First-principles data

[HSE06 on r²SCAN geometries] Ga-Zn-O in the amorphous phase (Ga:Zn at. ratio 1:1), Ga atom (neighbours O at 1.87, 1.92, 1.95, 1.95 and 1.97 Å; nearest metal Ga at 2.87 Å; 4.58 Å from the defect) at an O vacancy (charge +1; the missing O was bonded to 3 Ga; nearest metals Ga at 1.6 Å, Ga at 1.9 Å, Ga at 2.7 Å, Zn at 3.2 Å and Zn at 3.2 Å) (remark: not checked against measurements; a learned potential made the glass; this method's Ga and In couplings were 30 to 70% too small in two measured radicals; the isotropic part lacks core polarization; this form is never the stable one in HSE06): ⁶⁹Ga isotropic hyperfine coupling constant = 25.2 MHz, gallium-69 principal hyperfine value of least magnitude = 23.4 MHz, principal ⁶⁹Ga hyperfine coupling constant of intermediate magnitude = 23.7 MHz, ⁶⁹Ga hyperfine tensor eigenvalue of greatest magnitude = 28.5 MHz
[r2SCAN meta-GGA] underdense amorphous InGaZnO₄ of density 5.53 g/cm³, metal with the most spin at an O vacancy (charge +1) (remark: not checked against measurements; a learned potential made the glass; this method's Ga and In couplings were 30 to 70% too small in two measured radicals; the isotropic part lacks core polarization; such forms are almost never the stable ones; some sites may ionize in a larger cell): isotropic ⁶⁹Ga hyperfine coupling (mean over 15 sites where that is Ga) = 1480 MHz, isotropic ⁶⁹Ga hyperfine coupling (lowest of 15 sites where that is Ga) = 814 MHz, isotropic ⁶⁹Ga hyperfine coupling (highest of 15 sites where that is Ga) = 2850 MHz, scatter (1σ) of the isotropic ⁶⁹Ga hyperfine coupling (over 15 sites where that is Ga) = 545 MHz
[r2SCAN meta-GGA] amorphous form of Ga₂O₃, Ga atom (neighbours O at 1.85, 1.86, 1.89 and 1.89 Å; nearest metal Ga at 2.95 Å; 2.96 Å from the defect) at interstitial H (charge 0; as H on metal; nearest metals Ga at 1.8 Å, Ga at 1.9 Å, Ga at 2.4 Å, Ga at 2.9 Å and Ga at 3.0 Å) (remark: a learned potential made the glass; the structure isn't a minimum in HSE06; this method's Ga and In couplings were 30 to 70% too small in two measured radicals; the isotropic part lacks core polarization; this form is never the stable one in HSE06): ⁶⁹Ga isotropic hyperfine coupling constant = 38.6 MHz, gallium-69 principal hyperfine value of least magnitude = 34.4 MHz, principal ⁶⁹Ga hyperfine coupling constant of intermediate magnitude = 34.6 MHz, ⁶⁹Ga hyperfine tensor eigenvalue of greatest magnitude = 46.7 MHz
[HSE06 on r²SCAN geometries] a-In–Ga–Zn–O with cation ratio In:Ga:Zn = 1:2:1, Ga atom (neighbours O at 1.80, 1.86 and 1.92 Å; nearest metal Ga at 2.78 Å; 2.54 Å from the defect) with the most spin in its sphere at an O vacancy holding one H (charge 0; as H on metal; the missing O was bonded to 1 In, 1 Ga and 1 Zn; nearest metals In at 2.0 Å, Zn at 2.1 Å, Ga at 2.5 Å, Ga at 3.2 Å and Zn at 3.5 Å) (remark: not checked against measurements; a learned potential made the glass; this method's Ga and In couplings were 30 to 70% too small in two measured radicals; the isotropic part lacks core polarization; this form is never the stable one in HSE06): ⁶⁹Ga isotropic hyperfine coupling constant = 1327 MHz, gallium-69 principal hyperfine value of least magnitude = 1254 MHz, principal ⁶⁹Ga hyperfine coupling constant of intermediate magnitude = 1260 MHz, ⁶⁹Ga hyperfine tensor eigenvalue of greatest magnitude = 1466 MHz
[r2SCAN meta-GGA] Ga-Zn-O in the amorphous phase (Ga:Zn at. ratio 2:1), Ga atom (neighbours O at 1.85, 1.88, 1.91 and 1.97 Å; nearest metal Ga at 3.08 Å; 3.93 Å from the defect) at an O vacancy (charge +1; the missing O was bonded to 3 Ga; nearest metals Ga at 1.6 Å, Ga at 1.8 Å, Ga at 1.9 Å, Ga at 3.3 Å and Zn at 3.5 Å) (remark: not checked against measurements; a learned potential made the glass; it may ionize in a larger cell; this method's Ga and In couplings were 30 to 70% too small in two measured radicals; the isotropic part lacks core polarization; this form is never the stable one in HSE06): ⁶⁹Ga isotropic hyperfine coupling constant = 240 MHz, gallium-69 principal hyperfine value of least magnitude = 236 MHz, principal ⁶⁹Ga hyperfine coupling constant of intermediate magnitude = 237 MHz, ⁶⁹Ga hyperfine tensor eigenvalue of greatest magnitude = 248 MHz
[LAK on r²SCAN geometries] a-In–Ga–Zn–O with cation ratio In:Ga:Zn = 3:2:1, Ga atom (neighbours O at 1.79, 1.83 and 1.87 Å; nearest metal Ga at 2.73 Å; 1.84 Å from the defect) with the most spin in its sphere at an O vacancy (charge +1; the missing O was bonded to 2 In and 2 Ga; nearest metals Ga at 1.8 Å, Ga at 1.9 Å, In at 2.2 Å, In at 2.4 Å and Ga at 3.5 Å) (remark: not checked against measurements; a learned potential made the glass; the isotropic part lacks core polarization; this form is never the stable one in HSE06): ⁶⁹Ga isotropic hyperfine coupling constant = 744 MHz, gallium-69 principal hyperfine value of least magnitude = 680 MHz, principal ⁶⁹Ga hyperfine coupling constant of intermediate magnitude = 686 MHz, ⁶⁹Ga hyperfine tensor eigenvalue of greatest magnitude = 865 MHz
[HSE06 on r²SCAN geometries] Ga-Zn-O in the amorphous phase (Ga:Zn at. ratio 5:1), Ga atom (neighbours O at 1.83, 1.83 and 1.89 Å; nearest metal Ga at 3.03 Å; 1.91 Å from the defect) with the most spin in its sphere at an O vacancy (charge +1; the missing O was bonded to 3 Ga; nearest metals Ga at 1.8 Å, Ga at 1.9 Å, Ga at 2.5 Å, Zn at 3.1 Å and Ga at 3.4 Å) (remark: not checked against measurements; a learned potential made the glass; this method's Ga and In couplings were 30 to 70% too small in two measured radicals; the isotropic part lacks core polarization; this form is never the stable one in HSE06): ⁶⁹Ga isotropic hyperfine coupling constant = 1963 MHz, gallium-69 principal hyperfine value of least magnitude = 1892 MHz, principal ⁶⁹Ga hyperfine coupling constant of intermediate magnitude = 1894 MHz, ⁶⁹Ga hyperfine tensor eigenvalue of greatest magnitude = 2103 MHz
[LAK on r²SCAN geometries] a-In–Ga–Zn–O with cation ratio In:Ga:Zn = 3:1:2, Ga atom (neighbours O at 1.78, 1.86 and 1.88 Å; nearest metal Zn at 2.68 Å; 1.92 Å from the defect) with the most spin in its sphere at an O vacancy (charge +1; the missing O was bonded to 1 In, 1 Ga and 2 Zn; nearest metals Ga at 1.9 Å, Zn at 2.0 Å, Zn at 2.4 Å, In at 2.6 Å and In at 3.4 Å) (remark: not checked against measurements; a learned potential made the glass; the isotropic part lacks core polarization; this form is never the stable one in HSE06): ⁶⁹Ga isotropic hyperfine coupling constant = 908 MHz, gallium-69 principal hyperfine value of least magnitude = 845 MHz, principal ⁶⁹Ga hyperfine coupling constant of intermediate magnitude = 854 MHz, ⁶⁹Ga hyperfine tensor eigenvalue of greatest magnitude = 1025 MHz
[r2SCAN meta-GGA] In-Ga-O in the amorphous phase (In:Ga at. ratio 1:2), Ga atom (neighbours O at 1.85, 1.87 and 1.90 Å; nearest metal Ga at 2.90 Å; 1.52 Å from the defect) with the most spin in its sphere at an O vacancy (charge +1; the missing O was bonded to 1 In and 2 Ga; nearest metals Ga at 1.5 Å, Ga at 1.9 Å, In at 2.4 Å, Ga at 3.5 Å and Ga at 3.5 Å) (remark: not checked against measurements; a learned potential made the glass; this method's Ga and In couplings were 30 to 70% too small in two measured radicals; the isotropic part lacks core polarization; this form is never the stable one in HSE06): ⁶⁹Ga isotropic hyperfine coupling constant = 1366 MHz, gallium-69 principal hyperfine value of least magnitude = 1310 MHz, principal ⁶⁹Ga hyperfine coupling constant of intermediate magnitude = 1311 MHz, ⁶⁹Ga hyperfine tensor eigenvalue of greatest magnitude = 1479 MHz
[HSE06 on r²SCAN geometries] amorphous In-Ga-Zn oxide (In:Ga:Zn = 10:1:1), Ga atom (neighbours O at 1.78, 1.80 and 1.86 Å; nearest metal Zn at 3.01 Å; 1.8 Å from the defect) at an O vacancy (charge +1; the missing O was bonded to 2 Ga and 1 Zn; nearest metals Ga at 1.8 Å, Ga at 1.9 Å, Zn at 2.1 Å, Ga at 3.2 Å and In at 3.5 Å) (remark: not checked against measurements; a learned potential made the glass; it may ionize in a larger cell; this method's Ga and In couplings were 30 to 70% too small in two measured radicals; the isotropic part lacks core polarization; this form is never the stable one in HSE06): ⁶⁹Ga isotropic hyperfine coupling constant = 603 MHz, gallium-69 principal hyperfine value of least magnitude = 566 MHz, principal ⁶⁹Ga hyperfine coupling constant of intermediate magnitude = 567 MHz, ⁶⁹Ga hyperfine tensor eigenvalue of greatest magnitude = 678 MHz
[r2SCAN meta-GGA] Ga-Zn-O in the amorphous phase (Ga:Zn at. ratio 1:5), Ga atom (neighbours O at 1.83, 1.84 and 1.89 Å; nearest metal Zn at 2.96 Å; 1.78 Å from the defect) with the most spin in its sphere at an O vacancy (charge +1; the missing O was bonded to 1 Ga and 2 Zn; nearest metals Ga at 1.8 Å, Zn at 1.9 Å, Zn at 2.6 Å, Zn at 2.8 Å and Zn at 2.9 Å) (remark: not checked against measurements; a learned potential made the glass; this method's Ga and In couplings were 30 to 70% too small in two measured radicals; the isotropic part lacks core polarization; this form is never the stable one in HSE06): ⁶⁹Ga isotropic hyperfine coupling constant = 1695 MHz, gallium-69 principal hyperfine value of least magnitude = 1631 MHz, principal ⁶⁹Ga hyperfine coupling constant of intermediate magnitude = 1631 MHz, ⁶⁹Ga hyperfine tensor eigenvalue of greatest magnitude = 1824 MHz
[LAK on r²SCAN geometries] In-Ga-O in the amorphous phase (In:Ga at. ratio 1:1), Ga atom (neighbours O at 1.81, 1.83 and 1.83 Å; nearest metal Ga at 2.73 Å; 1.77 Å from the defect) at an O vacancy (charge +1; the missing O was bonded to 1 In and 2 Ga; nearest metals Ga at 1.7 Å, Ga at 1.8 Å, In at 2.5 Å, In at 3.5 Å and In at 3.8 Å) (remark: not checked against measurements; a learned potential made the glass; the isotropic part lacks core polarization; this form is never the stable one in HSE06): ⁶⁹Ga isotropic hyperfine coupling constant = 508 MHz, gallium-69 principal hyperfine value of least magnitude = 453 MHz, principal ⁶⁹Ga hyperfine coupling constant of intermediate magnitude = 457 MHz, ⁶⁹Ga hyperfine tensor eigenvalue of greatest magnitude = 613 MHz
[LAK on r²SCAN geometries] Ga-Zn-O in the amorphous phase (Ga:Zn at. ratio 1:2), Ga atom (neighbours O at 1.81, 1.83, 1.86 and 1.91 Å; nearest metal Zn at 2.91 Å; 3.21 Å from the defect) at interstitial H (charge 0; as H on metal; nearest metals Zn at 1.7 Å, Zn at 1.9 Å, Zn at 2.9 Å, Zn at 3.0 Å and Ga at 3.1 Å) (remark: a learned potential made the glass; the isotropic part lacks core polarization; this form is never the stable one in HSE06): ⁶⁹Ga isotropic hyperfine coupling constant = -42.8 MHz, gallium-69 principal hyperfine value of least magnitude = -40.7 MHz, principal ⁶⁹Ga hyperfine coupling constant of intermediate magnitude = -43.5 MHz, ⁶⁹Ga hyperfine tensor eigenvalue of greatest magnitude = -44.1 MHz
[r2SCAN meta-GGA] In-Ga-O in the amorphous phase (In:Ga at. ratio 1:5), Ga atom (neighbours O at 1.83, 1.84, 1.85 and 1.87 Å; H at 2.13 Å; nearest metal Ga at 2.78 Å; 2.13 Å from the defect) at interstitial H (charge 0; as H on metal; nearest metals Ga at 2.1 Å, Ga at 2.2 Å, Ga at 2.9 Å, Ga at 2.9 Å and In at 3.1 Å) (remark: a learned potential made the glass; the structure isn't a minimum in HSE06; this method's Ga and In couplings were 30 to 70% too small in two measured radicals; the isotropic part lacks core polarization; this form is never the stable one in HSE06): ⁶⁹Ga isotropic hyperfine coupling constant = -103 MHz, gallium-69 principal hyperfine value of least magnitude = -96.0 MHz, principal ⁶⁹Ga hyperfine coupling constant of intermediate magnitude = -104 MHz, ⁶⁹Ga hyperfine tensor eigenvalue of greatest magnitude = -109 MHz
[r2SCAN meta-GGA] a-In–Ga–Zn–O with cation ratio In:Ga:Zn = 2:3:1, Ga atom (neighbours O at 1.81, 1.82 and 1.83 Å; nearest metal Ga at 2.75 Å; 1.76 Å from the defect) at an O vacancy (charge +1; the missing O was bonded to 2 Ga and 1 Zn; nearest metals Ga at 1.8 Å, Ga at 1.8 Å, Zn at 2.7 Å, Ga at 3.5 Å and Zn at 3.5 Å) (remark: not checked against measurements; a learned potential made the glass; this method's Ga and In couplings were 30 to 70% too small in two measured radicals; the isotropic part lacks core polarization; this form is never the stable one in HSE06): ⁶⁹Ga isotropic hyperfine coupling constant = 600 MHz, gallium-69 principal hyperfine value of least magnitude = 546 MHz, principal ⁶⁹Ga hyperfine coupling constant of intermediate magnitude = 551 MHz, ⁶⁹Ga hyperfine tensor eigenvalue of greatest magnitude = 704 MHz
[HSE06 on r²SCAN geometries] a-In–Ga–Zn–O with cation ratio In:Ga:Zn = 1:1:2, Ga atom (neighbours O at 1.81, 1.85 and 1.85 Å; nearest metal Ga at 3.06 Å; 1.88 Å from the defect) with the most spin in its sphere at an O vacancy (charge +1; the missing O was bonded to 2 Ga and 1 Zn; nearest metals Ga at 1.9 Å, Zn at 2.6 Å, Ga at 2.9 Å, Zn at 3.1 Å and Zn at 3.2 Å) (remark: not checked against measurements; a learned potential made the glass; this method's Ga and In couplings were 30 to 70% too small in two measured radicals; the isotropic part lacks core polarization; this form is never the stable one in HSE06): ⁶⁹Ga isotropic hyperfine coupling constant = 2078 MHz, gallium-69 principal hyperfine value of least magnitude = 2002 MHz, principal ⁶⁹Ga hyperfine coupling constant of intermediate magnitude = 2004 MHz, ⁶⁹Ga hyperfine tensor eigenvalue of greatest magnitude = 2227 MHz